| Compound | Symmetry | Functional | Remark | Result |
|---|---|---|---|---|
| SrCaTi2O6 | Cmcm | LAK | - | formation energy per atom -3.5 eV atom⁻¹ |
| V2Na2O3S3 | No. 160 | DFT (PBEsol) | doubtful | density of states within about 0.2 eV of the Fermi energy 0.302 states/eV per atom |